First-principles data

Compound  Space group  Case  Theory  Remark  Electron effective mass [m₀]  measured
trigonal NaLiZnS2  P3m1, #156  (0001) in-plane biaxial strain of +0.75%  WC  -  0.20  -
monoclinic Co2BiAsS2  P2_1, #4  in the unit cell of Ir2BiAsS2  mBJ  -  2.12  -
rhombohedral CeNF  R-3m, #166  +5.4% shear, axes [1-100] and [0001]  DFT-r2SCAN  doubtful  6.61  -
Ag3InP2O8  C2/m  +3% biaxial strain in the (001) plane  DFT-r2SCAN  -  0.42  -
rhombohedral Mg7SnO8  R-3m, #166  -  DFT-r2SCAN  -  0.63  -
Zn3SnHg2S6  P1  -  r2SCAN+SOC  -  0.32  -
ScAuLiAl  F-43m  -  DFT-PBEsol  -  0.83  -
monoclinic MgIn2Se2Te2  C2, #5  (001) in-plane biaxial strain of -1.2%  OFR2  -  0.17  -
YGaCl6  R-3  -  optB88-vdW  -  0.94  -
tetragonal KGaGeO4  I-4, #82  uniaxially strained by -3% along [110], zero transverse strain  DFT-PBEsol  -  0.51  -
C8H26Al2N4  P-1  at 1.5 GPa  HSE06+D3(BJ)  -  1.04  -
monoclinic CsKLaBiTe4  P2/m, #10  -  DFT-PBEsol  doubtful  0.23  -
monoclinic CBr4  C2/c, #15  under an applied pressure of 8 GPa  HSE06+D3(BJ)  -  1.36  -
monoclinic Hf2PtS2Se4  Cm, #8  uniaxially strained by +2% along [001], zero transverse strain  rev-vdW-DF2  -  1.41  -
orthorhombic KAgO2  Pmmm, #47  (001) in-plane biaxial strain of -1%  DFT-PBEsol  -  0.70  -
Ba2Sr4N3H3  C2/m  +1% biaxial strain in the (010) plane  DFT-PBEsol  -  0.55  -
trigonal Sn3S2Se4  P3m1, #156  -  GLLB-SC  -  0.38  -
wolframite-type InVO4  P2/c, #13  -  HLE17  doubtful  3.08  -
C6H5FN2S2  P21/c  -  HSE06+D3  -  2.51  -
SnO  Cmce  -  DFT (LDA)  -  0.29  -
C10H12P2O4  P-1  -  rVV10  -  1.63  -
Cd5BeS3Se3  P3m1  -  r2SCAN+D3(BJ)  -  0.15  -
tetragonal LiCd2AlSe4  I-4, #82  -  DFT-PBEsol  -  0.16  -
tetragonal BaYAlO4  I4mm, #107  -  LDA+U+SOC  -  0.54  -
tetragonal SiH8  I-4m2, #119  under an applied pressure of 1 GPa  GLLB-SC  doubtful  1.15  -
bcc Ar  -  -  r2SCAN+D3(BJ)  -  0.57  Ar (solid, Fm-3m): electron mass 0.5 m_e (from Wannier series of Xe impurity, impurity exciton spectra)
rhombohedral ordered Hg0.125Cd0.375Zn0.5Te  R3m, #160  +3.6% shear, axes [0001] and [1-100]  DFT-PBEsol  -  0.05  -
monoclinic C2H2N6O4  P2_1/c, #14  under an applied pressure of 2 GPa  HSE06+D3(BJ)  doubtful  5.61  -
CB4Cl6O  R3m  at 1 GPa  HSE06+D3  doubtful  2.00  -
orthorhombic ordered Sr2Si0.5Ge0.5O4  Cmmm, #65  -  LAK  -  0.44  -
monoclinic Sc2In2P3F3  C2, #5  -  BEEF-vdW  -  0.30  -
orthorhombic Cs2CdSnTeSe3  Cmm2, #35  -  r2SCAN+D3(BJ)-ATM  -  0.87  -